(0 0 1)-oriented Na3Ca2BiO6 surface in Fddd, orthorhombic, 5.0 Å film by DFT (PBEsol) -> ionisation energy 3.90 eV
Sc4PSe2S in P2/m, monoclinic, neutral S self-interstitial (S_i), 32-atom cell by DFT (PBEsol) -> mean density of states in a window of roughly ±0.4 eV centred on EF 0.408 states/eV per atom
Au2AgTe4 in C2/c, neutral N interstitial, 28-atom cell, from the pure elements by r2SCAN meta-GGA -> formation enthalpy 2.26 eV
NdGa6 in P4/nbm, tetragonal by DFT (PBEsol) -> mean density of states in a window of roughly ±0.4 eV centred on EF 1.043 states/eV per atom, spin polarization ratio near the Fermi energy 73.61 %, maximum local spin moment 3.279 Bohr magnetons
Pb4SSeTe2 in Cm, monoclinic by PET-OMAD-S (machine-learned potential) (remark: without LO-TO splitting) -> maximum zone-center phonon frequency (no LO-TO splitting) 165 1/cm
Sc5Sb4Bi in Immm, orthorhombic, neutral Sc self-interstitial (Sc_i), 30-atom cell by r2SCAN meta-GGA -> largest displacement magnitude among host-lattice atoms 0.375 Å
SrInAlTe4, (100)-oriented slab, about 12 Å thick (on the ordered crystal's own axes), with Se for the outermost Te by HSE06 hybrid DFT -> ionisation energy 5.95 eV
ordered In0.375Ga0.625N in Pm, monoclinic, neutral missing In atom (V_In) (site 2 of 3), 32-atom cell, from the pure elements by PET-OMat-S (machine-learned potential) -> formation enthalpy 5.56 eV
(1 0 0)-oriented Ta2Si surface in I4/mcm, tetragonal, 9.2 Å film by PET-OMAD-S (machine-learned potential) -> γ_surf 3.23 J/m2
(10-10)-oriented FePt5 surface in P-62m, hexagonal, 4.1 Å film by HSE03 -> mean density of states in a window of roughly ±0.2 eV centred on EF 0.560 states/eV per atom, maximum local spin moment 3.710 Bohr magnetons
Y5RhAu4 in P4/mmm, tetragonal, neutral missing Y atom (V_Y) (site 2 of 3), 40-atom cell by HSE06 hybrid DFT -> mean density of states in a window of roughly ±0.4 eV centred on EF 0.521 states/eV per atom
Y8Ge5S in I-4, Sb substituting for Ge (site 2 of 2), 1 in 10 by r2SCAN meta-GGA (remark: doubtful: the cells may differ in a second way, such as a distortion that only some of them made, so their differences needn't come from the stated change) -> mean density of states in a window of roughly ±0.4 eV centred on EF 0.654 states/eV per atom
Ga7NP3As3 in Cm by HSE06 hybrid DFT -> calculated energy gap between occupied and unoccupied states 0.055 eV
(0 0 1)-oriented BaCaSn surface in Pnma, orthorhombic, 19.1 Å film by HSE06 hybrid DFT -> calculated Eg (direct) 0.711 eV
La2Pt6Pd2P in Cm, neutral Pt vacancy (8-fold site), 33-atom cell, from the pure elements by r2SCAN meta-GGA -> formation enthalpy 2.06 eV
(1 0 0)-oriented Mg2AgGaS4 surface in I-42m, tetragonal, 8.5 Å film by TASK -> ionisation energy 6.59 eV